* hydroxylated α-cristobalite SiO₂(101) (single silanols, 4.9 OH/nm²), band of the C-C stretch of CH bonded to two C and Zr (mixed with the bend of CH bonded to two C and Zr; the higher in wavenumber of 2 such; 2 modes per cell) at the reacting site after the step O-SiMe3* + ZrCp(NMe2)3 → O-Zr(C5H5)(NMe2)2* + SiMe3(NMe2) (earlier: SiMe3(NMe2) binds at O-H and loses NMe2 as HNMe2), 1.6 nm² per periodic cell: r²SCAN+rVV10 (remark: such values missed their lab check in r2SCAN+rVV10; the product may have lower forms) mean harmonic wavenumber weighted by IR intensity 1392 cm-1, harmonic frequency with H replaced by D 1362 cm-1
* HfO2 in Pca21, Al on Hf's site next to Si on Hf's site, charge -1, C1 symmetry, local vibrational mode: the 3rd highest of 3: HSE06 at r²SCAN's lattice (remark: its lab check passed, but had no case like this; may lie within the host's longitudinal optical band) harmonic frequency 848 cm-1
* β-Si₃N₄(0001) surface terminated with 6.0 NH₂ and 6.0 NH per nm², band of the N-H stretch of hydrogen-bonded NH bonded to two Si (the lower in wavenumber of 2 such; one mode per cell) at the reacting site after the step N-H* + SiHCl3 → N-SiHCl2* + HCl, 1.5 nm² per periodic cell: r²SCAN+rVV10 (remark: such values missed their lab check in r2SCAN+rVV10; the product may have lower forms) harmonic vibrational frequency 3219 cm-1, harmonic frequency with H replaced by D 2354 cm-1
* amorphous InGaZnO₄ with a surface OH density of 6.9 nm⁻², band of the bend of OH bonded to Ga and In (the 2nd highest in wavenumber of 4 such; one mode per cell) at the reacting site before the step O-SiH2(NEt2)* + H2O → O-SiH2(OH)* + HNEt2 (earlier: SiH2(NEt2)2 binds at O-H and loses NEt2 as HNEt2), 1.2 nm² per periodic cell: r²SCAN+rVV10 (remark: such values missed their lab check in r2SCAN+rVV10; one small patch, and a learned potential made the glass) harmonic vibrational frequency 1033 cm-1, harmonic frequency with H replaced by D 767 cm-1
* dimerized Si(100)-(2×1) slab with one Si–OH and one Si–H bond per dimer (all Si–OH on the same side of the row), band of the bend of OH bonded to Si (one mode per cell) at the reacting site after the step O-H* + Hf(NEtMe)4 → O-Hf(NEtMe)3* + HNEtMe, 1.2 nm² per periodic cell: PBEsol (remark: the product may have lower forms) harmonic vibrational frequency 1069 cm-1
* wurtzite gallium nitride in P6₃mc, beryllium–phosphorus defect pair (BeGa–PN), charge 0, Cs symmetry, local vibrational mode: the 5th highest of 6, in a phonon gap: r2SCAN (remark: its lab check passed, but had no case like this) harmonic frequency 412 cm-1
* p(2×2) buckled-dimer reconstruction of clean Ge(100), gain peak (mostly the rock of CH3 bonded to C) in the infrared difference spectrum (after less before, reacting groups only, field normal to the surface, 20 cm-1 line width) of the step Hf(NEtMe)4 → Hf(NEtMe)3* + NEtMe*, 1.3 nm² per periodic cell: r²SCAN+rVV10 (remark: the product may have lower forms) harmonic vibrational frequency 1077 cm-1